Computed values

crystal; space group; system; method; remark; number of unpaired electrons (q = +1); number of unpaired electrons (q = 0)
Ge4TeSe3; Pmn21; Te vacancy; r2SCAN+rVV10 with HSE06 band edges; "further charges may be stable; By its imaginary polar vibration the perfect crystal would distort at 0 K, and these numbers are for the undistorted form"; 1; 0.00